First-principles data

## 4H-SiC, chromium dopant on a carbon site (Cr<sub>C</sub>), 2a position with (x, y, z) = (0, 0, 0.19)
r2SCAN with HSE06 band edges results
remark: further charges may be stable
number of unpaired electrons in the +3 charge state: 1
number of unpaired electrons in the +2 charge state: 2
number of unpaired electrons in the +1 charge state: 3
number of unpaired electrons in the 0 charge state: 2
number of unpaired electrons in the -1 charge state: 1

## Sn(SeO3)2 (P21/c), Cl on O's site, site 4e at 0.08 0.06 0.74
r2SCAN with HSE06 band edges results
number of unpaired electrons in the +1 charge state: 0.00
number of unpaired electrons in the 0 charge state: 1
number of unpaired electrons in the -1 charge state: 0.00

## monoclinic Pb<sub>3</sub>ZrTi<sub>2</sub>O<sub>9</sub> (Cm), titanium monovacancy (V<sub>Ti</sub>), 2a position with (x, y, z) = (0.65, 0, 0.17)
r2SCAN with HSE06 band edges results
remark: further charges may be stable
number of unpaired electrons in the +1 charge state: 1
number of unpaired electrons in the 0 charge state: 2
number of unpaired electrons in the -4 charge state: 0.00

## Sr2ScTaO6 (P21/c), V on Sc's site
r2SCAN with HSE06 band edges results
number of unpaired electrons in the +2 charge state: 0.00
number of unpaired electrons in the +1 charge state: 1
number of unpaired electrons in the 0 charge state: 2
number of unpaired electrons in the -1 charge state: 3